First-principles data

orthorhombic ordered In₀.₅Al₀.₅P₀.₅As₀.₅ (#25), -1.5% [001] uniaxial strain | GFN1-xTB (tight binding) | strain energy 0.578 meV per atom | tension-positive uniaxial stress -0.488 GPa
monoclinic PtSnS₃Se (#8), +3% [001] uniaxial strain | MACE-MPA-0+D3(BJ) (machine-learned potential) | strain energy 6.755 meV per atom | tension-positive uniaxial stress 3.415 GPa
rhombohedral ordered Mg₀.₂Cd₀.₂Zn₀.₆S (#160), +1% [11̄00] uniaxial strain | r2SCAN meta-GGA | strain energy 0.495 meV per atom | tension-positive uniaxial stress 0.747 GPa
α-Ti (P63/mmc), +1.5% biaxial strain in the (10-10) plane, other dimensions held | PET-OMAD-S (machine-learned potential) | strain energy 5.723 meV per atom | ⟨σ∥⟩ (tension positive) 3.840 GPa
tetragonal Zn₃S₂Te (#119), -1.5% strain along [001], no Poisson relaxation | DFT (PBEsol) | strain energy 1.583 meV per atom | tension-positive uniaxial stress -1.348 GPa
rhombohedral ordered GaP₀.₆Sb₀.₄ (#160), biaxially strained by +2% in the (112̄0) plane | r2SCAN meta-GGA | strain energy 8.306 meV per atom | ⟨σ∥⟩ (tension positive) 2.840 GPa
rhombohedral SnPbSc₂O₆ (#146), biaxially strained by +3% in the (0001) plane | SG4 | strain energy 20.00 meV per atom | ⟨σ∥⟩ (tension positive) 8.358 GPa
post-perovskite MgGeO3 (Cmcm), +1% biaxial strain in the (100) plane | CHGNet 0.3.0 (machine-learned potential) | strain energy 1.931 meV per atom | ⟨σ∥⟩ (tension positive) 3.314 GPa
Ba2InO3F (P4/nmm), +2% biaxial strain in the (001) plane | DFT (PBEsol) | strain energy 6.171 meV per atom | ⟨σ∥⟩ (tension positive) 2.805 GPa
rhombohedral H₃SBr (#160), -3% [11̄00] uniaxial strain | optB88-vdW | strain energy 0.968 meV per atom | tension-positive uniaxial stress -0.639 GPa
tetragonal InSc₂YN₄ (#139), +2% [110] uniaxial strain | PET-MAD-S 1.6 (machine-learned potential) | strain energy 4.567 meV per atom | tension-positive uniaxial stress 5.707 GPa
CuAl2-type In₂Ag, biaxially strained by -4.5% in the (110) plane | r²SCAN+D4+SOC (remark: doubtful) | strain energy 17.96 meV per atom